Computed values

Crystal; Space group; Method; E_form [eV per atom]
ordered In0.5Ga0.5P0.25Sb0.75; P3m1, No. 156; PET-MAD-S 1.6 (machine-learned potential); -0.2
MgSc3C; Pm-3m, No. 221; r²SCAN-L; -0.4